DFT results

Q: What does EAM (force field) give for Fe5Co4Ni [P4/m, tetragonal]?
A: The lowest optical phonon frequency at Γ (imaginary shown as negative) is 106.9 cm⁻¹.

Q: What does DFT-r2SCAN give for Cd6Hg2PS7 [Cmm2, orthorhombic] (middle pair)?
A: The energy change ΔE on forming the pair from isolated defects is 0.007 eV.

Q: What does PET-OMat-S (machine-learned potential) give for ordered Hf0.5Zr0.5Ta0.25Nb0.75Sn [C2, monoclinic]?
A: The ΔHf is -0.33 eV/atom.

Task: estimate the MACE-MPA-0 (machine-learned potential) result for the neutral germanium vacancy (site 2 of 3) in Ge3Sb2Se3Te3 [P1, triclinic] (33-atom cell, from the pure elements) (remark: doubtful: it includes the strain energy of another functional's geometry).
Answer: energy of formation 0.82 eV

Task: estimate the DFT-PBEsol result for ordered Hf0.5Ti1.5Pt3 [Amm2, orthorhombic].
Answer: density of electronic states g(E) within roughly 0.4 eV on either side of the Fermi level 0.659 states/eV per atom and energy of mixing ΔE_mix (reference states: Hf2Pt3 and Ti2Pt3, both in space group I4/mmm) 9.013 meV atom⁻¹

Q: What does HISS+SOC give for the (100) surface of Ta2WMn [Pmma] (8.9 Å film)?
A: The E_vac − EF is 4.94 eV.

Task: estimate the DFT-r2SCAN result for the (010) surface of PtNiZn3 [C2/c] (13.6 Å film).
Answer: E_surf 1.05 J m-2

Q: What does TASK give for the (010) surface of AgInSeTe [Cc] (4.4 Å film)?
A: The valence band maximum below the vacuum level is 5.83 eV.